Computed values

Mg₂NbN₃ in C2/c; HSE06; magnetic moment: 0.00 μB per atom
PrCoGe₃(1 0 1) slab in I4mm, spin-paired calculation; r2SCAN; surface energy σ: 1.18 J m-2
Sr₂HoNbO₆ in I4/m; HSE06 (remark: 4f levels left out); calculated lowest direct bandgap: 4.89 eV
Zr₃InH₂ in Ama2; r2SCAN; crystallographic density D_x: 6.73 g/cm3; energy above the convex hull of competing phases: 55 meV per atom; cohesive energy: 4.47 eV/atom; D(E_F): 0.71 per eV per atom
Cr₃IrN(1 1 0) slab in Pm3̄m; r2SCAN; electron work function: 3.86 eV
NaGd₄S₅ in Immm; r2SCAN; cutoff MFP giving half of the total lattice thermal conductivity at room temperature by the BTE with the r2SCAN meta-GGA: 170.5 nm; four-phonon contribution to the total scattering rate of heat-carrying phonons at room temperature (BTE, r2SCAN): 14.0 %
Ga₃O₃N in R3̄m, temperature: 300; HSE06; BTE-predicted c-direction phonon thermal conductivity κ_ph at room temperature in HSE06: 14.49 W m⁻¹ K⁻¹
Y₂Ni₂Ga in Immm; r2SCAN; spin polarization of the current (negative for minority spin): 0.00 %; lowest plasma frequency ω_p along any direction: 2.63 eV; max. eigenvalue of the ω_p tensor: 4.91 eV; resistivity scaling figure of merit ρ_0 × λ: 14.8 10⁻¹⁶ Ω m²; minimum ρλ over the transport axes: 10.7 10⁻¹⁶ Ω m²; ρλ figure of merit along the least favorable axis: 27.3 10⁻¹⁶ Ω m²
HfTiCN in R3m; r2SCAN+rVV10; bandwidth of hyperbolic dispersion: 0.00 eV; CIE 1976 a,b chroma: 12; color coordinate L*: 56; redness (a*): 7; CIELAB b*: -10; lowest principal plasma energy: 6.16 eV
langasite-type Sr₃Al₃NbSi₂O₁₄(112̄0) slab; r2SCAN (remark: may be polar); surface energy σ: 1.25 J m-2
CaVO2 in I41/amd; Meep, on r2SCAN with the gap of HSE06; wire-grid extinction ratio (ER) at λ = 193 nm: 9.0 dB; TM transmittance of the wire-grid polarizer at 193 nm: 58 %
Tl₂Cu₂ZrTe₄ in C222; HSE06; calculated electronic band gap: 1.12 eV
Li₂MnCrO₄ in C2/c; r2SCAN; formation energy from the elements: -2.30 eV/atom
VRh in Cmmm; Meep, on r2SCAN; dense-line contrast of the mask: 91.1 %; reticle-induced offset in best focus between two pitches: 14.4 nm
Nb₂Rh₅(1 3 1) slab in Cmmm; r2SCAN; electron work function: 4.43 eV
Hf6Co16Ge7 in Fm-3m; r2SCAN; crystallographic density D_x: 11.02 g/cm3; energy above the convex hull of competing phases: 23 meV per atom; cohesive energy: 5.25 eV/atom; D(E_F): 0.38 per eV per atom
kravtsovite (PdAg₂S), (5 3 0) surface plane; r2SCAN+rVV10; electron work function: 4.43 eV
Y6CN2 in C2/m, (20-1) surface; r2SCAN+rVV10; surface energy σ: 1.08 J m-2
BaCu₄O₄ in P4/nbm; r2SCAN; E_p,mid/E_p,max of the three principal plasma energies: 1; flat-surface solar absorptance: 79 %; daylight transmittance at a film thickness of 10 nm: 77 %; localised surface plasmon Q factor (−ε_1/ε_2) for 633 nm light: 0.00; optical reflectivity at a wavelength of 633 nm: 21 %; polarization contrast in reflectance at 633 nm: 6 points
MgNbPd6 in Fm-3m; r2SCAN; bulk modulus K: 184 GPa
InAlO₃ in P6₃/mmc; r2SCAN+rVV10 with independent particles and HSE06's gap; Abbe coefficient: 45.0; spread in the absorption edge across light polarizations: 0.69 eV; electronic contribution to the relative permittivity at the independent-particle level: 3.41; maximum theoretical power conversion efficiency (PCE) of a solar absorber layer 500 nm thick: 0.0 %; optical absorption coefficient α at 589 nm: 0.00 per μm
hcp Co in P63/mmc; r2SCAN; magnetic moment: 1.75 μB per atom; vs experiment: saturation moment per atom 1.71 μB (298 K)
NaGe₃SbTe₅ in R3m; r2SCAN+rVV10; bulk modulus K: 39 GPa
Ag₆ZnSn in Pmm2; r2SCAN; bulk modulus K: 95 GPa